First-principles data

Within r2SCAN meta-GGA, CaN₃Re (010) [C2/c] is found to have a specific surface energy of 0.77 J/m^2. Within r2SCAN meta-GGA, BaBiLaO₆Sr (110) [P-1] is found to have a specific surface energy of 0.93 J/m^2. C₂HoKO₆ (110) [C2/c] was studied in r2SCAN meta-GGA, where its specific surface energy equals 0.54 J/m^2. The (012) surface of Ag16Cu8NiO4(PO4)7 [P1] was studied in r2SCAN meta-GGA, where its specific surface energy equals 0.49 J/m^2. Within r2SCAN meta-GGA, Al₃MnPd₄ (01-18) [R-3m] is found to have a specific surface energy of 1.39 J/m^2. Within r²SCAN+rVV10, BrCu₂S (110) [I-42d] is found to have a specific surface energy of 0.52 J/m^2. Within DFT (PBEsol), Cu₂Te₃Zr (20-1) [C2/m] is found to have a specific surface energy of 0.22 J/m^2. Within r2SCAN meta-GGA, Au₆Cu₂Ga (100) [P4₂/mnm] is found to have a specific surface energy of 0.95 J/m^2. Within r2SCAN meta-GGA, La₅Mn₅O₁₆ (001) [P1] is found to have a specific surface energy of 1.22 J/m^2. Within r²SCAN+rVV10, the (001) surface of SrPt2As2 [P21/c] is found to have a specific surface energy of 0.88 J/m^2. Within r2SCAN meta-GGA, AgNi₂Zr₂ (221) [P4/mbm] (treated as non-magnetic) is found to have a specific surface energy of 1.88 J/m^2. Within r²SCAN+rVV10, the (102) surface of MgCdTe2 [P-4m2] is found to have a specific surface energy of 0.57 J/m^2. The (001) surface of YScO2(O2) [Cm] was studied in r2SCAN meta-GGA (remark: may be polar), where its specific surface energy equals 1.46 J/m^2. B₄Ce (221) [P4/mbm] was studied in r2SCAN meta-GGA, where its specific surface energy equals 1.95 J/m^2. Nb₅Si₃ (110) [I4/mcm] was studied in DFT (PBEsol), where its specific surface energy equals 2.78 J/m^2. Within r2SCAN meta-GGA, HgMg₂S₄Zn (110) [I-42m] is found to have a specific surface energy of 0.53 J/m^2. LaPdSb₂ (101) [P4/nmm] was studied in r2SCAN meta-GGA, where its specific surface energy equals 0.73 J/m^2. Within r2SCAN meta-GGA, orthorhombic CrHoO₃ (121) is found to have a specific surface energy of 1.75 J/m^2. The (001) surface of Ba9Nb10O30 [P-1] was studied in r2SCAN meta-GGA, where its specific surface energy equals 1.14 J/m^2. Within r²SCAN+U, tetragonal spinel Mn₂O₄Ti (210) is found to have a specific surface energy of 1.18 J/m^2. HfIn₃Pd₄ (101) [I4/mmm] was studied in r2SCAN meta-GGA, where its specific surface energy equals 1.24 J/m^2. Within r2SCAN meta-GGA, the (101) surface of ZrNiAu [Pnma] (no spin) is found to have a specific surface energy of 1.69 J/m^2. Within r2SCAN meta-GGA, O₄TiZn₂ (110) [I-42d] is found to have a specific surface energy of 0.96 J/m^2. Within r2SCAN meta-GGA, Ba₂₄MoO₃₆Zr₅ (210) [P-3] is found to have a specific surface energy of 0.64 J/m^2.